Simulation summary

We ran r²SCAN+rVV10 on F4K3O2SnTl (Aea2) and found that its heat of formation is -2.43 eV/atom. When Ac3MnSi5 (Fdd2) is calculated with r2SCAN, the average volume per atom is 24.0 Å³ per atom. When the (110) surface of GeAs2O7 (Pnn2) is calculated with band alignment in G0W0 (on r²SCAN's bands), the E_vac − E_VBM at the G0W0 level is 11.96 eV and the one-shot GW electron affinity at the most stable facet is 6.18 eV. When HgBe3Te4 (P-4m2) is calculated with HSE06, the calculated smallest direct gap is 1.60 eV. When Li5Ag4AuSc6In4O20 (C2/m) is calculated with r2SCAN, the high-frequency dielectric constant ε∞ (r2SCAN) is 4.67. When a dilute Cu solute in CN4Nb4W (Amm2) is calculated with r2SCAN, the dilute heat of solution of Cu is 2.29 eV, the enthalpy of dissolution per Cu atom at saturation is 2.29 eV, the volume change per Cu solute atom is -2.2 Å3 and the excess of the dissolution enthalpy at saturation over its element-referenced value is 0.00 eV. We ran r²SCAN+rVV10 on Ba2CBi (P1) and found that its heat of formation is -0.77 eV/atom. When a (100)-oriented surface of Mg3Ni2Sn (Fd-3m) is calculated with r2SCAN (remark: on the second side of (100), nearest to Ni), the Ea(H2(g) dissociative adsorption, r2SCAN) is 0.04 eV.